HSE06 predicts that SnPdAg2F8 (space group P-1) has a theoretical least direct gap of 2.97 eV, a theoretical band gap with spin-orbit coupling of 2.95 eV and a theoretical least direct gap with spin-orbit coupling of 2.95 eV.

HSE06 predicts that MoTeS (space group P63mc) has a theoretical least direct gap of 1.79 eV, a theoretical band gap with spin-orbit coupling of 0.92 eV and a theoretical least direct gap with spin-orbit coupling of 1.66 eV.

HSE06 predicts that NbVFe2Sb2 (space group Pm) has a theoretical least direct gap of 0.24 eV.

r²SCAN+U predicts that VInCuO5 (space group P21/c) has a theoretical least direct gap of 2.05 eV.

HSE06 gives LuRa2SbO6 (space group Fm-3m) a theoretical least direct gap of 5.00 eV, a theoretical band gap with spin-orbit coupling of 4.99 eV and a theoretical least direct gap with spin-orbit coupling of 4.99 eV.

r2SCAN gives Ag3P11 (space group Cm) a theoretical least direct gap of 1.39 eV.

HSE06 predicts that ZrCr2Sr3O9 (space group C2) has a theoretical least direct gap of 2.44 eV.

r²SCAN+rVV10 gives Ac2PmK3S6 (space group C2/m) (remark: 4f levels left out) a theoretical least direct gap of 3.02 eV, a theoretical band gap with spin-orbit coupling of 2.87 eV and a theoretical least direct gap with spin-orbit coupling of 2.98 eV.